{"compound": "iridium oxide IrO₂", "space_group": "P4₂/mnm", "system": "S bound to the O vacancy", "method": "PBEsol on rescaled r2SCAN geometries", "remark": "not checked against measurements", "log10 of the vacancy concentration per host atom required to trap 50% of the S at 100 °C": -69.4, "log10 of the vacancy concentration per host atom required to trap 50% of the S at 400 °C": -38.5, "log10 of the vacancy concentration per host atom required to trap 50% of the S at 800 °C": -24.2}
{"compound": "Ta", "space_group": "Im-3m", "system": "S trapped at a vacancy", "method": "DFT-r2SCAN", "remark": "not checked against measurements", "log10 of the vacancy concentration per host atom required to trap 50% of the S at 100 °C": -35.9, "log10 of the vacancy concentration per host atom required to trap 50% of the S at 400 °C": -20.4, "log10 of the vacancy concentration per host atom required to trap 50% of the S at 800 °C": -13.2}
{"compound": "molybdenum silicide MoSi₂", "space_group": "I4/mmm", "system": "S bound to the Si vacancy", "method": "PBEsol on rescaled r2SCAN geometries", "remark": "not checked against measurements", "log10 of the vacancy concentration per host atom required to trap 50% of the S at 100 °C": -98.1, "log10 of the vacancy concentration per host atom required to trap 50% of the S at 400 °C": -54.3, "log10 of the vacancy concentration per host atom required to trap 50% of the S at 800 °C": -34.0}
{"compound": "zirconium silicide ZrSi₂", "space_group": "Cmcm", "system": "S bound to the Si vacancy, energetically preferred site on the Si sublattice", "method": "DFT-r2SCAN", "remark": "not checked against measurements; includes the vacancy's move to another kind of site", "log10 of the vacancy concentration per host atom required to trap 50% of the S at 100 °C": -49.7, "log10 of the vacancy concentration per host atom required to trap 50% of the S at 400 °C": -27.6, "log10 of the vacancy concentration per host atom required to trap 50% of the S at 800 °C": -17.3}
{"compound": "molybdenum nitride MoN", "space_group": "Pnma", "system": "S bound to the N vacancy", "method": "r2SCAN+rVV10 on rescaled r2SCAN geometries", "remark": "not checked against measurements; the small cell strains the interstitial, raising its energy", "log10 of the vacancy concentration per host atom required to trap 50% of the S at 100 °C": -60.0, "log10 of the vacancy concentration per host atom required to trap 50% of the S at 400 °C": -33.1, "log10 of the vacancy concentration per host atom required to trap 50% of the S at 800 °C": -20.6}